Calculated properties

germanium arsenide (GeAs) in P63/m, germanium-site indium | r2SCAN, against HSE06's band edges | In acceptor level above the valence band maximum 0.46 eV | ionisation energy of the defect's deepest level with respect to the closer band edge 0.46 eV